First-principles data

Task: estimate the DFT (r2SCAN) result for the recoil ejection of W from the surface of initially bare W(110), then modified (added F: 7.1 per nm²) (kick along the outward normal to the W atom, which has 10 W-W and 2 W-F bonds to the surface and lies 1.55 Å below the highest atom, 0.85 nm² cell at 0 K).
Answer: mean W-W anchoring bond length, pre-kick 2.93 Å, ⟨d(W-F)⟩ to the surface before the kick 2.25 Å, q$_{Bader}$ of the kicked W (before the kick) 0.35 e, average Bader charge on the bonded F neighbours prior to recoil -0.69 e and average Bader charge on the bonded W neighbours prior to recoil 0.19 e